Simulation summary

We ran HSE06 on SmBO3 [C2/c] and found that its density is 5.44 g/cm³ and its energy above competing phases is 33 meV/atom.

We ran r2SCAN+rVV10 on the (100) surface of SbAs [P2_13] and found that its ionization energy is 4.52 eV.